Within RPBE on r2SCAN geometries, vacancy-assisted chromium migration in cubic columbium carbide (NbC) (Fm-3m) (replacing niobium, with a niobium-site vacancy as its partner) (remark: not checked against measurements; the ideal crystal is unstable in this method; activation energies built on it missed their lab check) is found to have an activation energy for migration in three dimensions of 4.32 eV and an energy of the highest solute–vacancy exchange transition state above the lowest-energy solute–vacancy pair of 2.90 eV.
Within optB86b-vdW on r2SCAN geometries, vacancy-assisted scandium migration in cubic nickel monoaluminide (NiAl) (Pm-3m) (replacing nickel, with a nickel-site vacancy as its partner) (remark: not checked against measurements; an upper bound; activation energies built on it missed their lab check) is found to have an activation energy for migration in three dimensions of 2.54 eV and an energy of the highest solute–vacancy exchange transition state above the lowest-energy solute–vacancy pair of 1.03 eV.
Pd_i migration in hexagonal niobium(III) nitride (NbN) (P-6m2) was studied in r2SCAN (remark: not checked against measurements), where its in-plane migration barrier, (001) plane equals 2.12 eV, its upper bound on the migration barrier for three-dimensional diffusion equals 2.62 eV and its formation energy of the highest transition state for Pd migration, referenced to bulk Pd equals 13.29 eV.
Within optB86b-vdW on r2SCAN geometries, Mn migration by the interstitial mechanism in MoP (P-6m2) (remark: not checked against measurements) is found to have an activation energy for migration in the [001] direction of 1.23 eV, an activation energy for migration in three dimensions of 2.52 eV and a formation energy of the highest transition state for Mn migration, referenced to bulk Mn of 4.97 eV.
Be migration by the vacancy mechanism in ZrSi2 (Cmcm) (on Si's site, paired with a vacancy of Si, axes c < a < b) was studied in PBEsol on r2SCAN geometries (remark: not checked against measurements; activation energies built on it missed their lab check), where its activation energy for migration in the [001] direction equals 1.28 eV, its upper bound on the migration barrier for three-dimensional diffusion equals 1.66 eV and its energy of the highest solute–vacancy exchange transition state above the lowest-energy solute–vacancy pair equals 1.28 eV.
Within r2SCAN, vacancy-assisted palladium migration in orthorhombic iridium monosilicide (IrSi) (Pnma) (replacing silicon, paired with a silicon vacancy, b the shortest and c the longest axis) (remark: not checked against measurements; an upper bound; activation energies built on it missed their lab check) is found to have an activation energy for migration in the [010] direction of 0.81 eV, an upper bound on the migration barrier for three-dimensional diffusion of 2.02 eV and an energy of the highest solute–vacancy exchange transition state above the lowest-energy solute–vacancy pair of 0.25 eV.
Within r2SCAN, diffusion of the pair of substitutional Ge and a vacancy on Ru sites in bulk CsCl-type RuAl (remark: not checked against measurements) is found to have an activation energy for migration of 2.47 eV.
Within HSE06, vacancy-assisted diffusion of substitutional sulfur on oxygen sites in cubic yttrium sesquioxide (path: the lowest for long-range travel, charge +2) (remark: not checked against measurements) is found to have a migration energy barrier of 2.86 eV.